DFT results

Hf2 S8 Sn1 Zr1 [C2/m, no. 12], 2D sheet, 2-layer stack by LDA → calculated band gap 0.78 eV
Ni1 Si1 [Pmmn, no. 59], Au_Si defect, site fraction 1/16 by PBEsol → electronic DOS in a window of about ±0.4 eV centered on the Fermi energy 0.231 states/eV per atom